Simulation summary

ScMg₄Zn₇ (space group P3m1, #156) | DFT (r2SCAN) | principal EFG component Vzz at the Sc site -0.29 ×10²¹ V/m² | electric field gradient asymmetry η at the scandium nucleus 0.00 | modulus of the scandium nuclear quadrupole coupling e²Qq/h 1.55 MHz | highest Sc NQR frequency 0.332 MHz